free-standing slab model of the anatase (I41/amd) TiO₂ (112) surface containing 3 cation layers, uncovered surfaces by HSE06 on r2SCAN+rVV10 geometries (remark: not checked against measurements; these methods wrongly put other TiO2 phases below rutile) → formation energy from the bulk rutile polymorph (P42/mnm) 417.1 meV per cation, total energy of the uncleaved crystal relative to that of bulk rutile (space group P42/mnm) -91.7 meV per cation